Calculated properties

[HSE06] defect complex of Ti_In and H near the interface of amorphous HfO2 on amorphous In2O3, 3.0 Å into the a-In2O3 from interface 1 (remark: one site in one model; its depth differs with its charge; not checked against measurements): H binding energy relative to interstitial H 4.9 Å into a-In2O3, positive if bound, EF at the VBM of a-In2O3 = -0.42 eV, H dissociation energy to interstitial H 4.9 Å into a-In2O3, EF at mid-gap of a-In2O3 = -0.42 eV